{"compound": "2×1-reconstructed Si0.5Ge0.5(100) with one H on each dimer atom, modified by H-to-Cl replacement at 3.3 per nm²", "system": "recoil ejection of SiCl from the surface, one trajectory at a recoil energy of 9.558 eV, collective outward-normal kick to SiCl, 2 Si-Si and 1 Si-Ge surface bonds, Si 2.00 Å below the highest atom, 1.22 nm² cell, 0 K", "method": "r²SCAN molecular dynamics", "local moment μ(SiCl) (within atomic spheres, t = 108.08 fs) [μ_B]": 0.17, "local moment μ(SiCl) (within atomic spheres, t = 134.48 fs) [μ_B]": 0.26}